RPBE//r2SCAN+rVV10 predicts that the etch step *RuF3 + *F → RuF4(g) (the Ru is an adatom, and takes F from the terrace) on RuAl(110), terrace coverage 4.0 F/nm² (in-plane supercell area: 1.00 nm2) (remark: not checked against measurements; its electronic state is in doubt; r2SCAN+rVV10's magnetism here may be an artefact) has a reaction energy (to the adsorbed products, before desorption) of 1.15 eV.
optB88-vdW//rev-vdW-DF2 predicts that the surface reaction SiH₂Cl₂(ads) → SiHCl₂(ads) + H(ads) on Co/Si-terminated CoSi(100) initially covered with CO at 3.4 per nm² (periodic surface cell of 1.17 square nanometres) (remark: not checked against measurements) has a reaction energy (each species adsorbed separately) of 0.21 eV.